First-principles data

An ordered monolayer of the phosphonic acid C12H27O3P (R-PO(OH)2 → RPO3* + H2, R = dodecyl) on clean Au(111) was studied in BEEF-vdW on rev-vdW-DF2 geometries (remark: not checked against measurements; without the herringbone reconstruction; a small difference, which magnifies errors), where its energy change per molecule added on taking the packing density from 3.43 to 3.92 per nm² (negative if energy is released) equals 1.5 eV and its energy change per molecule added on taking the packing density from 3.92 to 4.58 per nm² (negative if energy is released) equals 2.0 eV.

Within ωB97X-D3(BJ), gaseous SiMeEt (name: ethyl(methyl)silicon) is found to have a zero-point vibrational energy (ZPVE) of 2.740 eV.

Within LAK on r²SCAN geometries, an In atom (bonded to 6 O at 2.11 to 2.45 Å) in amorphous In-Ga-Zn oxide (In:Ga:Zn = 4:1:1) (defect-free, quenched sample 3) (remark: such values missed their lab check, which had only other elements; a learned potential made the glass) is found to have a C_Q(¹¹⁵In) of 286 MHz.

The point defect Ta_i in m-HfO2 (spin state with total moment 0 μB for defect charge +3 and 1 μB for defect charge +2) was studied in DFT-HSE06 (remark: the spin is unsure), where its ΔQ (+3/+2) equals 2.67 amu^½ Å and its largest shift in atomic position between the relaxed +3 and +2 charge states equals 0.16 Å.

Within HSE06 ΔSCF on r²SCAN geometries, a nearest-neighbor C_O–N_O pair in bixbyite In2O3 (charge +3, atom: N with 1 C at 1.29 Å and 3 In at 2.22 to 2.42 Å, part of the defect) (remark: such values missed their lab check) is found to have a N 1s core-level binding energy shift relative to substitutional N on the O site in charge state -1 of 3.46 eV.

a random bcc W0.5V0.5 alloy was studied in DFT-r2SCAN, where its unit cell parameter a equals 3.078 Å, its average V-V bond length, d_avg equals 2.655 Å, its average V-W bond length equals 2.659 Å and its average W-W bond length, d_avg equals 2.691 Å.

the unimolecular decomposition of the free SiH3(SH) cation to H + SiH2(SH)⁺ was studied in ωB97M-V//ωB97X-D3(BJ) (remark: not checked against measurements), where its dissociation energy at 0 K equals 1.37 eV.

Rh-site Al at a CsCl-type RhAl asymmetrical GB (Σ75, (3 -4 0)/(2 -11 10), 52.2°) (lowest-energy candidate structure, antisites per unit area: 1.5 nm⁻²) was studied in DFT-r2SCAN (remark: not checked against measurements; a lower structure may exist), where its mean E_seg per antisite atom (vs. substitutional site in bulk RhAl, negative = bound) equals -2.70 eV.

cyclo[C(CHCH2)CCCHCH]* + O* → cyclo[C(CHCH)CCCHCH]* + OH* on Ru(10-15) was studied in r²SCAN+rVV10//rev-vdW-DF2 (remark: not checked against measurements), where its reaction energy with each species adsorbed separately equals 0.10 eV.

Within r²SCAN with semicore states, an O atom (bonded to 2 Ga and 1 Zn at 1.84 to 2.00 Å) in amorphous multicomponent oxide with In, Ga and Zn cations in a mole ratio of 1:3:2 (no defects, quench #3) (remark: such values missed their lab check; a learned potential made the glass) is found to have a ¹⁷O quadrupole coupling constant (C_Q) of 4.55 MHz.

Within r²SCAN ΔSCF, a nearest-neighbor Zr_Si–Va_O pair in alpha-quartz SiO2 (charge +2, atom: O with 3 Si at 1.77 to 1.84 Å, 1.8 Å from the defect) (remark: such values missed their lab check; an unsure alignment) is found to have an E_B(O 1s) − E_B(O 1s, perfect crystal) of 3.41 eV and an initial-state contribution to the O 1s core-level shift relative to the perfect crystal of 3.83 eV.

A surface Si atom (bonded to 3 Si, and to Al of the adsorbate; 0.1 Å below the adsorbate-free surface's top heavy atom; one of 2 alike) beside reacted AlMe3 (split into C2H6Al (on Si) and CH3 (on Si)) on clean Si(100)-p(2×2) surface with asymmetric dimers (adsorbed at an areal density of 0.85/nm²) was studied in PBEsol ΔSCF on r²SCAN+rVV10 geometries (remark: its lab check passed, but had no case like this; other products may be lower), where its Si 2p3/2 core ionization energy (relative to the vacuum level of the surface with no adsorbate, calibrated using one experimental peak) equals 103.81 eV and its ΔBE(Si 2p3/2) vs. the substrate peak equals -0.53 eV.

An O atom (bonded to 3 Ga at 1.83 to 1.90 Å) in a-InGaZnO4 at a low density of 5.53 g/cm³ (no defects, quench #7) was studied in DFT-r2SCAN (remark: such values missed their lab check; a learned potential made the glass), where its ¹⁷O quadrupole coupling constant (C_Q) equals 4.34 MHz and its electric-field-gradient (EFG) asymmetry η equals 0.81.

Within ωB97M-V/SMD//B3LYP-D4, Ge–N bond cleavage in Ge(OH)3-NHGe(OH)3 (a cluster model of an oxidized germanium nitride surface) by HF2⁻ in aqueous solution (associative attack at 1 molar etchant, with 3 more water molecules included explicitly) (remark: this method missed its lab check) is found to have a gas-phase electronic contribution to ΔG‡ at 25 °C of 19.3 kJ/mol, a solvation contribution to the Gibbs free energy of activation (implicit solvent, 25 °C) of 12.0 kJ/mol, a ZPE part of the Gibbs barrier (25 °C) of -4.3 kJ/mol, a thermal enthalpy contribution to the Gibbs free energy of activation at 25 °C of -0.8 kJ/mol and an entropic contribution (−TΔS‡) to the Gibbs free energy of activation at 25 °C of 1.5 kJ/mol.

Within harmonic transition-state theory on optB88-vdW//rev-vdW-DF2, CH2C(C)C(CH2)CH2(ads) → CH2CCH2(ads) + CH2CC(ads) on RuAl(100) with Al termination (remark: the same calculation in rev-vdW-DF2 missed its lab check on barriers) is found to have a decadic logarithm of the forward rate coefficient in s⁻¹ at 200 °C of 0.8, a decadic logarithm of the forward rate coefficient in s⁻¹ at 300 °C of 3.0, a decadic logarithm of the forward rate coefficient in s⁻¹ at 400 °C of 4.6 and a 300 °C reverse rate constant per site at unit coverages, log10(k/s⁻¹) of 4.7.

gaseous CoH(CO)2 (name: dicarbonylhydridocobalt) was studied in ωB97M-V without VV10//ωB97X-D3(BJ), where its μ_tot equals 2.50 D.

CHCHC adsorbed on the Si-terminated TiSi(210) surface (b < c < a) was studied in r²SCAN+rVV10//rev-vdW-DF2 (remark: the same calculation in rev-vdW-DF2 missed its lab check), where its formation energy ΔE_f with respect to gaseous CH4 and H2 equals 3.81 eV.

Within rev-vdW-DF2, SiCl3N(CH3)2* on Si-terminated IrSi(011) (setting with b < a < c) (remark: this method missed its lab check on binding energies) is found to have a Gibbs free energy change on adsorption (harmonic) at 200 °C and 10 Pa of 0.41 eV, a Gibbs free energy change on adsorption (harmonic) at 300 °C and 10 Pa of 0.70 eV and a Gibbs free energy change on adsorption (harmonic) at 400 °C and 10 Pa of 0.99 eV.

Within r²SCAN+SOC, Li2AgSn (F-43m, No. 216) (remark: not checked against measurements) is found to have a spin-summed Fermi surface area of 24.7 Å⁻², an average carrier speed at the Fermi level of 10.6 ×10⁵ m/s and an electronic density of states at the Fermi energy, N(E_F) of 0.260 states/(eV atom).

LaPt (Cmcm, No. 63) was studied in r²SCAN+SOC (remark: not checked against measurements), where its ballistic conductance per unit area across the (001) plane equals 0.713 ×10¹⁵ S/m², its ballistic conductance per unit area across the (100) plane equals 0.582 ×10¹⁵ S/m², its ballistic conductance per unit area across the (010) plane equals 0.450 ×10¹⁵ S/m², its ballistic conductance per unit area across the (110) plane equals 0.585 ×10¹⁵ S/m², its ballistic conductance per unit area across the (101) plane equals 0.694 ×10¹⁵ S/m² and its ballistic conductance per unit area across the (011) plane equals 0.677 ×10¹⁵ S/m².

Within DFT-HSE06, the point defect C_B in h-BN (P6_3/mmc, No. 194) (remark: the host's gap may be too narrow; this method missed its lab check) is found to have a (+/0) defect level above the top of the valence band of 3.51 eV, a (+/0) defect level below the bottom of the conduction band of 2.01 eV, a (0/-) defect level above the top of the valence band of 5.39 eV and a (0/-) defect level below the bottom of the conduction band of 0.12 eV.

the electron-impact fragmentation of WF3Cl3 gas into the cation WF2Cl3⁺ and the atomic anion F⁻ was studied in r²SCAN-D4//ωB97X-D3(BJ) (remark: not checked against measurements), where its E_th (thermochemical, 0 K) equals 9.54 eV.

Within DFT-HSE06, wurtzite GaN co-doped with Be (4.17% of cation sites) and Sn (4.17% of cation sites) (zero external stress, random alloy modelled by one Ga44Be2Sn2N48 SQS, no domain walls) (remark: not checked against measurements) is found to have an e33 piezoelectric coefficient of 0.77 C m⁻², an e31 piezoelectric coefficient of -0.41 C m⁻², an e15 piezoelectric coefficient of -0.28 C m⁻² and a piezoelectric modulus e31,f of a laterally clamped film of -0.60 C m⁻².

As on O's site in β-Ga2O3 (C2/m) (on the O site with 3 Ga neighbours at a mean 1.87 Å, net spin 0 μB at charge +1 and 1 μB at charge 0, in a metastable form at charge 0) was studied in DFT-r2SCAN (remark: one charge is never the lowest (negative U); this method missed its lab check), where its (+/0) defect level above the top of the valence band equals 2.70 eV and its (+/0) defect level below the bottom of the conduction band equals 0.32 eV.